{"compound": "orthorhombic Zn2CdMgSe4", "space_group": "Pmm2", "method": "LDA+U", "computed largest spacing between adjacent energy levels near the Fermi level [eV]": 1.185, "computed E_LUMO − E_HOMO [eV]": 1.185}
{"compound": "tetragonal AlFe5Ti4", "space_group": "P4/mmm", "system": "neutral Fe-site vacancy (next to 6 Fe and 8 Ti), 40-atom cell", "method": "AM05", "N(E) within ~0.4 eV of E_F [states/eV per atom]": 0.777}
{"compound": "tetragonal RuZr4", "space_group": "I4/m", "method": "HSE06 hybrid DFT", "remark": "doubtful: it includes the strain energy of another functional's geometry", "enthalpy of formation [eV/atom]": -0.31}
{"compound": "trigonal Ni7Ti5", "space_group": "P-3m1", "system": "(10-10) facet, 12.4 Å film", "method": "MEAM (force field)", "specific surface energy [J m-2]": 2.50}
{"compound": "La7Bi3N2", "space_group": "Cmmm", "system": "(010) surface, 12.7 Å film", "method": "HISS", "remark": "doubtful: it includes the strain energy of another functional's geometry", "specific surface energy [J m-2]": 0.21}
{"compound": "monoclinic Sn3TeSe3", "space_group": "P2_1/m", "system": "(001) facet, 11.6 Å film", "method": "r2SCAN meta-GGA", "remark": "doubtful", "N(E) within ~0.2 eV of E_F [states/eV per atom]": 0.456}
{"compound": "cubic InNiRhZr", "space_group": "F-43m", "system": "Ga atom occupying an In lattice site, 1 in 8", "method": "MACE-MPA-0 (machine-learned potential)", "ΔE_sub [eV]": -0.39}
{"compound": "Al3GaTeSe3", "space_group": "Cm", "method": "rev-vdW-DF2", "cell parameter a [Å]": 6.677, "lattice constant b [Å]": 3.857, "c [Å]": 16.61, "density [g cm⁻³]": 4.037, "mean nearest-neighbour distance [Å]": 2.523, "mean separation ⟨d⟩ between aluminum and its 4 closest neighbors [Å]": 2.541}
{"compound": "trigonal Al6P5Sb", "space_group": "P3m1", "system": "S atom occupying a P lattice site (site 5 of 5), 1 in 15", "method": "GGA-PBEsol", "N(E) within ~0.4 eV of E_F [states/eV per atom]": 0.123}
{"compound": "NaAgF2", "space_group": "R-3m", "system": "(100) surface, 13.6 Å film", "method": "DFT-LDA", "computed bandgap [eV]": 1.86}
{"compound": "rhombohedral Cd3Mg2STe4", "space_group": "R3m", "system": "(11-20) facet, 6.7 Å film", "method": "HISS", "computed bandgap [eV]": 2.94}
{"compound": "hexagonal RuBe2", "space_group": "P6_3/mmc", "system": "(10-10) facet, 11.2 Å film", "method": "MS-PBEl", "computed bandgap [eV]": 0.00, "experimental value": "bulk RuBe2 (phase not stated): band gap = 0 eV (a metal, no gap)"}
{"compound": "tetragonal Tl2SeI4", "space_group": "I4/mmm", "system": "neutral O in an interstitial position, 28-atom cell", "method": "HSE06 hybrid DFT", "computed largest spacing between adjacent energy levels near the Fermi level [eV]": 1.852, "computed E_LUMO − E_HOMO [eV]": 1.852}
{"compound": "Y3Fe4B4C3", "space_group": "I4/mmm", "system": "F substituting for B (site 1 of 2), 25% F", "method": "PBEsol+DMFT", "largest paramagnetic-state d-shell local moment at long times [μ_B]": 2.437, "instantaneous d-shell moment (maximum over sites) [μ_B]": 2.691}
{"compound": "WMo3Se2Te6", "space_group": "Cm", "method": "r2SCAN+rVV10", "computed largest spacing between adjacent energy levels near the Fermi level [eV]": 0.661, "computed E_LUMO − E_HOMO [eV]": 0.661}
{"compound": "orthorhombic OsOCl2", "space_group": "Immm", "system": "freestanding sheet, 2 layers", "method": "BEEF-vdW", "remark": "doubtful", "electron work function [eV]": 5.34}
{"compound": "Na2LaYTe2S2", "space_group": "P2/m", "method": "vdW-DF2", "V/N [Å³ per atom]": 31.2}
{"compound": "tetragonal PtRh8", "space_group": "I4/mmm", "system": "(100) facet, 8.1 Å film", "method": "HSE06 hybrid DFT", "N(E) within ~0.2 eV of E_F [states/eV per atom]": 0.871}
{"compound": "Zr4PtCu", "space_group": "P4/mmm", "system": "(110) surface, 9.3 Å film", "method": "optB88-vdW", "remark": "doubtful: it includes the strain energy of another functional's geometry", "specific surface energy [J m-2]": 1.87}
{"compound": "orthorhombic NaGe6", "space_group": "Cmcm", "method": "GGA-PBEsol", "N(E) within ~0.4 eV of E_F [states/eV per atom]": 0.305, "G_H [GPa]": 16.57, "Hill-averaged Young's modulus [GPa]": 44.96, "maximum zone-centre vibrational frequency of the computational cell [cm⁻¹]": 264.1, "Voigt-Reuss-Hill Poisson ratio ν_VRH": 0.357, "longitudinal acoustic velocity (polycrystalline average) [km s⁻¹]": 3.893}
{"compound": "monoclinic Cu3Ni6Ru4Co2", "space_group": "C2/m", "method": "PET-OMat-S (machine-learned potential)", "bulk modulus [GPa]": 203}
{"compound": "tetragonal SnCuSb2", "space_group": "I-42d", "system": "(110) facet, 6.5 Å film", "method": "r2SCAN meta-GGA", "electron work function [eV]": 4.91}
{"compound": "Pb2ZrTiO6", "space_group": "Cm", "system": "Sb substituting for Zr, 1 in 4", "method": "DFT-LDA", "remark": "doubtful: it includes the strain energy of another functional's geometry", "ΔE_sub [eV]": 8.04}
{"compound": "tetragonal Al8Fe4Nd", "space_group": "I4/mmm", "system": "neutral Al-site vacancy (14-fold site), 26-atom cell, from the pure elements", "method": "r2SCAN meta-GGA", "remark": "doubtful: it includes the strain energy of another functional's geometry", "energy of formation [eV]": 2.28}
{"compound": "MgLaCu2", "system": "(10-10) film, about 8 Å thick, with Au for the outermost Cu", "method": "HSE03", "computed bandgap [eV]": 0.00}
{"compound": "monoclinic potassium niobate", "space_group": "Pm", "system": "La atom occupying a K lattice site, 1 in 6", "method": "HSE06 hybrid DFT", "computed largest spacing between adjacent energy levels near the Fermi level [eV]": 3.089, "computed E_LUMO − E_HOMO [eV]": 0.000}
{"compound": "CaScSe2", "space_group": "P4/nmm", "system": "(100) surface, 7.9 Å film", "method": "PET-MAD-S 1.6 (machine-learned potential)", "specific surface energy [J m-2]": 0.87}
{"compound": "cubic AuCo4Zr", "space_group": "F-43m", "method": "r2SCAN meta-GGA", "cell parameter a [Å]": 6.859}
{"compound": "Pt5Cu6Zn", "space_group": "Immm", "system": "(001) surface, 17.1 Å film", "method": "r2SCAN meta-GGA", "specific surface energy [J m-2]": 1.91}
{"compound": "BiScTe3", "space_group": "R3m", "method": "r2SCAN+D3(BJ)", "cell parameter a [Å]": 4.239, "c [Å]": 30.35, "density [g cm⁻³]": 6.717, "mean nearest-neighbour distance [Å]": 2.976, "mean interlayer spacing ⟨d⟩ [Å]": 10.12}
{"compound": "hexagonal CoTiSi", "space_group": "P-62m", "system": "Ag atom occupying a Ti lattice site, 1 in 9", "method": "DFT-LDA", "remark": "doubtful: it includes the strain energy of another functional's geometry", "ΔE_sub [eV]": 2.54}
{"compound": "MgZr2Ir3", "space_group": "P4/mmm", "system": "Ru substituting for Ir (next to 6 Ir, 4 Mg and 4 Zr), 1 in 12", "method": "r2SCAN+rVV10", "ΔE_sub [eV]": 0.38}